We ran r2SCAN+U shifted to the HSE06 gap on Ca2NiRhO6 [No. 14] and found that its theoretical absorption onset energy minus bandgap is 0.04 eV, its photon energy at which the direct absorption coefficient reaches 10 μm⁻¹ is 1.27 eV, its direct absorption coefficient at 589 nm is 48 per μm and its theoretical maximum power conversion efficiency of a 0.5 μm thick solar cell from direct absorption is 31.6 %.